Calculations on KMoO6Ta (space group Pnma) with r²SCAN yield a depth of the self-trapped electron's level of 2.05 eV, an electron self-trapping energy of 0.92 eV and a self-trapping energy of an electron on a metal or metalloid of 0.92 eV.

Calculations on O10Si3SrY2 (space group P-1) with r²SCAN yield a depth of the self-trapped electron's level of 1.75 eV, an electron self-trapping energy of 0.49 eV and a depth of the level of an electron self-trapped on Y of 1.75 eV.